Simulation summary

crystal & symmetry & system & theory & DOS near E$_F$ (about ±0.2 eV) [states/eV per atom] & Fermi velocity averaged over the Fermi surface [10⁵ m/s] \\
\hline
cubic MgTiCuZn & F-43m & under 10 GPa pressure & r2SCAN & 0.467 & 4.613 \\